Calculated properties

## Rh(111) with 9.1×10¹⁴ F/cm² on its terrace, etch step *RhF2 + *F → RhF3(g) (the Rh is an adatom, and takes F from the terrace), simulation cell with a 0.99 nm² cross-section parallel to the surface
RPBE//r2SCAN+rVV10 results
remark: not checked against measurements; a higher saddle may lie on the way; its electronic state is in doubt; r2SCAN+rVV10's magnetism here may be an artefact; the open-shell product is less sure
overall barrier including desorption (largest rise from any state to a later one): 0.49 eV

## wurtzite AlN with Sc on 37.5% of the cation sites, stress-free, one quasi-random Al30Sc18N48 cell
HSE results
remark: the same calculation in r2SCAN+rVV10 missed its lab check
piezoelectric coupling coefficient k_t^2: 23.4 %

## gas-phase reaction RuO4 + Si(OH)(NH2)3 → RuO3(OSi(NH2)3)(OH), second reactant: a molecular model of a silanol on nitride; surface modeled: silicon nitride
PBE0-D3(BJ)//ωB97X-D3(BJ) results
remark: not checked against measurements
enthalpy of activation at 298 K (singlet pathway, from separated reactants): 107.1 kJ mol⁻¹

## Al(CH₃)₃Br* → Al(CH₃)₂Br* + CH₃* reaction on aluminum-terminated γ-TiAl(110)
rev-vdW-DF2 results
remark: this method missed its lab check
activation energy (E_a) relative to the adsorbed reactant state: 0.63 eV

## a-Al₂O₃ (7.2 F/nm²), surface O atom (bonded to 3 Al; 3.7 Å below the adsorbate-free surface's top heavy atom) beside intact adsorbed AlMe3, surface coverage 0.90 nm⁻²
r2SCAN on r2SCAN+rVV10 geometries results
remark: one small patch, and a learned potential made the glass; the surface is metastable, as it has a lower form; partly dissociated, with a bond stretched by over 18%; at best metastable, as a reacted form is lower; a bond of the surface opens
initial-state Bader charge of O (no core hole): -1.66 e
final-state partial charge on O from Bader analysis, including the charge of the core hole: -0.95 e

## amorphous In-Zn-O with In:Zn = 5:1, O atom (bonded to 4 In at 2.13 to 2.24 Å), quenched sample no. 2, free of defects
r2SCAN with semicore states results
remark: such values missed their lab check; a learned potential made the glass
¹⁷O quadrupolar coupling constant C_Q: 2.03 MHz

## amorphous In-Ga-Zn oxide (In:Ga:Zn = 4:1:1), Ga atom (neighbours O at 1.89, 1.96, 1.96 and 1.99 Å; H at 1.62 Å; nearest metal In at 3.21 Å; 1.62 Å from the defect) at an O vacancy holding two H (charge 0; as two H on metals; the missing O was bonded to 3 In and 1 Ga; nearest metals In at 2.2 Å, In at 2.2 Å, In at 2.2 Å, Ga at 2.3 Å and In at 3.1 Å)
LAK on r2SCAN geometries results
remark: such values missed their lab check; a learned potential made the glass
C_Q (e²qQ/h) of ⁷¹Ga: -20.2 MHz
electric field gradient asymmetry parameter: 0.30

## aqueous half-reaction [WO(OH)2(H2O)3]⁺ + e⁻ ⇌ [W(OH)4(H2O)2]
r2SCAN-D4/SMD//B3LYP-D4 with no outer waters and a literature proton hydration energy results
remark: the same calculation in ωB97M-V/SMD missed its lab check; the method's mean absolute error on like measurements is 0.26 V
standard reduction potential vs. SHE: -1.08 V

## the aqueous equilibrium [Cd(H2O)7]²⁺ + C3H3N2⁻ ⇌ [Cd(C3H3N2)(H2O)5]⁺ + 2 H2O, ligand, in any protonation state: pyrazole
LC-ωPBE-D3(BJ)/SMD//B3LYP-D4 with no outer waters results
remark: the same calculation in ωB97M-V/SMD missed its lab check; the method's mean absolute error on like measurements is 8.8 log units
log₁₀ K_bind (25 °C): 15.1

## ZrN (Fm-3m), randomly placed O atoms on N sites, 12.0 per 100 lattice sites, or 24% of the N sites, atoms at rest, averaged over directions
LDA + Kubo-Greenwood on PBEsol geometries results
remark: not checked against measurements
residual resistivity ρ_0: 21.3 μΩ cm
specific residual resistivity of the defects ρ_0/c: 1.8 μΩ cm per % of sites

## tantalum arsenide (No. 109), free-standing 0.67 nm thick (112) film, asymmetric slab of 6 atomic layers, Ta-terminated top surface
r²SCAN results
remark: magnetic here, unlike the bulk, perhaps spuriously; functionals differ widely on its moments
maximum atomic magnetic moment: 0.47 μB
algebraically smallest magnetic moment on any atom (largest moment defined as positive): -0.45 μB
net total of the atom-resolved magnetic moments (12-atom cell): 0.10 μB

## atomic F adsorbed on Si-terminated Mo3Si(110)
RPBE//rev-vdW-DF2 results
remark: the same calculation in rev-vdW-DF2 missed its lab check on binding energies
harmonic Gibbs free energy of adsorption at 10 Pa and 200 °C: -3.69 eV
harmonic Gibbs free energy of adsorption at 10 Pa and 300 °C: -3.48 eV
harmonic Gibbs free energy of adsorption at 10 Pa and 400 °C: -3.28 eV

## lutetium monosilicide (No. 63), Lu interstitial (Luᵢ)
RPBE + dilute-defect thermodynamics results
remark: not checked against measurements
effective E_f of the defect in stoichiometric material at low T: 6.75 eV

## [Pb(HO₂)(H₂O)₅]⁺ cation in water, pentagonal pyramidal, singlet, ligand bound by 1 O, protonated at O; ligand, in any protonation state: peroxide
B3LYP-D4/C-PCM with 12 explicit outer waters results
mean length of the bonds between Pb and ligand O: 2.351 Å
average lead–water bond length: 2.710 Å
number of hydrogen bonds accepted from the solute by outer-shell water molecules: 10
number of hydrogen bonds donated to the solute by outer-shell water molecules: 6

## RhAl(001)/PbTiO₃(001)/RhAl(001) capacitor (P4mm film, Rh-terminated electrodes) under short-circuit boundary conditions, 16 cation planes thick, ending in TiO2 below and PbO above, CsCl-type RhAl strained to fit the film, abrupt single-domain model
LDA on r2SCAN+rVV10 geometries results
remark: not checked against measurements; the electrode is strained by up to 7.8%; carriers spilled into the film in r2SCAN+rVV10, so barriers and fields reflect a pinned band edge, not the interface
shift in the average of the top and bottom electron barriers on switching the polarization from down to up: 0.46 eV

## SiH(NMe2)3 adsorbed on Ir(111), with a quarter layer of O in fcc hollows (2×2), associative (non-dissociative) adsorption at 0.98 nm⁻²
vdW-DF2 results
remark: not checked against measurements; at best metastable, as a reacted form is lower in r2SCAN+rVV10
adsorption energy, negative when adsorption is favourable: -1.32 eV

## interstitial H in amorphous In-Ga-Zn oxide (In:Ga:Zn = 3:2:1), mean over sites
HISS results
remark: a learned potential made the glass; not checked against measurements; some of its traps are shallow in r2SCAN, and may ionise in a larger cell
(+1/−1) CTL below the CBM: -0.47 eV
trap depth below E_C of the (+1/-1) level, after any downhill migration hop in each charge state: -0.47 eV

## molybdenum (No. 229), solute Co on the (110) surface, (5 4 1̄) vicinal slab, no reconstruction, steps ∥ [11̄1], terraces 11.5 Å across, 1 step-bound Co adatom/8.1 Å of step
GGA-PBEsol results
remark: converged only to about 0.04 eV
ΔΦ relative to the clean surface: 0.03 eV

## a-SiO₂ slab with 4.1 surface OH per nm², reaction O-[C4H12NSi]* + Hf(NEtMe)4 → O-Hf(NEtMe)3* + [C4H12NSi]NEtMe (Hf(NEtMe)4 = tetrakis(ethylmethylamido)hafnium) at a full inhibitor layer of bis(dimethylamino)dimethylsilane (bound by SiMe2(NMe2)2 + H* → SiC4H12N* + C2H7N; 2.1 per nm²), A = 1.45 nm², P = 10 Pa
transition-state theory on optB88-vdW//r2SCAN+rVV10 results
remark: not checked against measurements; an unconfirmed saddle; one patch of a glass that a learned potential made; the slab has a lower form; with estimated vibrations
log10[k(250 °C)/s⁻¹] for the adsorbed precursor state reacting: -14.0

## first transition state in the aqueous cleavage of the Nb-O bond of NbO(OH)2-ONbO(OH)2 (a cluster model of Nb2O5) by H2O2 (keeping its O-O bond), 3 further explicit waters, etchant at 1 mol/L, a path on which the metal first binds the new group; at this point: Nb-O forms
B3LYP-D4/C-PCM results
Nb–O distance to the leaving group: 2.127 Å
abs(ν_imag): 52 cm⁻¹
Nb-O distance (forming bond): 3.156 Å
attack angle relative to the bond to the leaving group: 64 °

## tetragonal (P42/nmc) ZrO2 with Sr on 6.25% of the cation sites and compensating vacancies on 3.12% of the O sites, with the dopants filling adjacent cation planes in turn, normal to the polar phase's c axis, stress-free, Zr30Sr2O62 cell
r2SCAN+rVV10 results
remark: this method missed its lab check; the tetragonal cell is distorted, and is tetragonal only on average
total energy difference with respect to the polar Pca2_1 polymorph: -18.5 meV per formula unit

## CH₃C(C)(CH₂)NH₂_ads on cobalt (0001)
rev-vdW-DF2 results
shortest adsorbate-to-substrate C–Co bond distance: 1.85 Å
shortest adsorbate-to-substrate N–Co bond distance: 2.12 Å
r_max(C–C), adsorbate-internal bonds: 1.57 Å
internal C-N bond length of the adsorbate: 1.50 Å

## isolated neutral V–Zr atom pair, lowest electronic state obtained, classical binary collision, repulsive part of the potential only, vanadium on zirconium at rest, incident energy in the lab frame
scalar-relativistic r2SCAN results
remark: not checked against measurements
nuclear stopping cross-section S_n(E) at E = 156 eV: 267 eV Å²
nuclear stopping cross-section S_n(E) at E = 468 eV: 513 eV Å²
nuclear stopping cross-section S_n(E) at E = 1558 eV: 945 eV Å²
nuclear stopping cross-section S_n(E) at E = 4675 eV: 1420 eV Å²

## hydroxylated anatase TiO₂(001) (4.7 terminal OH per nm²) with adsorbed HfI₄, associative (non-dissociative) adsorption at 0.78 nm⁻²
r2SCAN+rVV10 results
remark: the real surface's reconstruction is left out
distortion energy of the surface on adsorption: 3.52 eV
molecular deformation energy on adsorption: 2.48 eV
interaction energy (E_int) of the distorted fragments, adsorbate and surface: -7.60 eV
change in nonlocal dispersion energy on adsorption: -0.86 eV
zero-point vibrational energy difference upon adsorption: 0.02 eV
highest harmonic vibrational frequency of the adsorbate: 182 cm⁻¹

## HfO₂ (polar orthorhombic, Pca2_1) with Ce on 12.5% of cation sites, dopants filling adjacent cation planes in turn, the planes perpendicular to the orthorhombic c axis of the polar phase, no applied stress, Hf₂₈Ce₄O₆₄ supercell, polarization reversed uniformly by way of the tetragonal phase
r2SCAN+rVV10 results
remark: not checked against measurements
polarization reversal barrier: 52.3 meV per formula unit
energy of the switched state relative to the initial state, with the dopant sites unchanged: 0.0 meV per formula unit
P_sp (half the switching charge along c): 48.6 μC/cm2

## reaction CHC(C)O* + O* → CC(C)O* + OH* on the Ru(101̄5) surface
RPBE//rev-vdW-DF2 results
activation barrier from reactants adsorbed at infinite separation: 1.71 eV

## CH₃CH* on Si-terminated IrSi(011) (setting with b < a < c)
optB88-vdW//rev-vdW-DF2 results
remark: the same calculation in rev-vdW-DF2 missed its lab check
formation energy referenced to gas-phase CH₄ and H₂: 1.32 eV

## bulk SnO₂ (P42/mnm) in which Nb substitutes for 6.25 mol% of the Sn (dopant density 1.7×10²¹ cm⁻³), periodic dopants in charge state q = 0, undoped lattice parameters from r2SCAN, w/o SOC
LAK on r2SCAN geometries results
remark: not checked against measurements; dopant states pin the Fermi level, so the carrier count is an estimate
mean energy of the minority-spin Nb d level in the conduction band (above the valence band edge): 4.79 eV
bottom of the minority-spin Nb d level in the conduction band (above the valence band edge): 4.45 eV
top of the minority-spin Nb d level in the conduction band (above the valence band edge): 5.24 eV
filling of the minority-spin CB level with Nb d character: 0.0 %
share on Nb of the minority-spin Nb d level in the conduction band: 65 %

## Ta-doped InGaZnO₄ (R3m, 6.25% of In sites, 7.7×10²⁰ cm⁻³), Ga and Zn on separate crystal planes, periodically arranged neutral dopants, cell fixed to the undoped r2SCAN one, spin-orbit interaction omitted
LAK on r2SCAN geometries results
remark: the same calculation in HSE06 missed its lab check
computed doping-induced band gap change between the host-like band edges: -0.023 eV

## the gas-phase reaction InH2(NiPr2) → InH + HNiPr2
ωB97M-V//PBE0-D3(BJ) results
remark: not checked against measurements
molar enthalpy of reaction, Δ_rH_m, at 298 K: 18.2 kJ mol⁻¹
ΔG_r at 298 K and 1 bar: -26 kJ mol⁻¹
ΔG_r at 500 K and 1 bar: -57 kJ mol⁻¹
ΔG_r at 700 K and 1 bar: -86 kJ mol⁻¹

## the fcc Al(111) / CsCl-type RuAl(110) junction, listed from the bottom up, matched at 13:7 surface cells, strained by up to 1.2%, close-packed rows parallel
RPBE results
remark: the same calculation in r2SCAN missed its lab check; an idealized interface
work of adhesion between the lower Al and the upper RuAl: 3.20 J/m²

## Si0.5Ge0.5(100)-(2×1), with one Cl on each dimer atom, recoil ejection of GeCl from the surface, kick along the outward normal to the group GeCl as a whole, which has 1 Ge-Ge and 2 Ge-Si bonds to the surface and whose Ge lies 2.07 Å below the highest atom, 1.22 nm² cell at 0 K, one trajectory after a recoil of 7.664 eV
r2SCAN molecular dynamics results
net restoring force F acting on the recoiling GeCl at 15.04 fs: 3.02 eV/Å
net restoring force F acting on the recoiling GeCl at 30.61 fs: 3.96 eV/Å
net restoring force F acting on the recoiling GeCl at 48.22 fs: 2.06 eV/Å
net restoring force F acting on the recoiling GeCl at 72.8 fs: 1.15 eV/Å
net restoring force F acting on the recoiling GeCl at 96.65 fs: 1.03 eV/Å
net restoring force F acting on the recoiling GeCl at 124.47 fs: 0.91 eV/Å